Crystal  Symmetry  Method  Bulk modulus [GPa]
BiAu₃Ca₂  P6/mmm, No. 191  hybrid DFT (HSE06)  39
Ti₂WO₆  P-31m, No. 162  PET-OMat-S (machine-learned potential)  214
Co₃Ti₂Y  P4/mmm, No. 123  DFT (PBEsol)  153
ScSrP  P4/nmm, No. 129  DFT (PBEsol)  28
Al₂Pt₅Y  I4/mmm, No. 139  MACE-MPA-0 (machine-learned potential)  183
YLuBiSbO8  C2  hybrid DFT (HSE06)  151
CoIr₂Zr  C2/m, No. 12  DFT (PBEsol)  267
AlIn₂ScN₄  I-4, No. 82  DFT (PBEsol)  153
Ag₄LaMg₈  I4/mmm, No. 139  hybrid DFT (HSE06)  51
Pd₆Pt₃Al₂Li  C2/m, No. 12  PET-OMAD-S (machine-learned potential)  179
IrRuMo₄Ta₂  Pmmm, No. 47  PET-OMat-S (machine-learned potential)  245
BiSbIn2O6  R3  MACE-MPA-0 (machine-learned potential)  56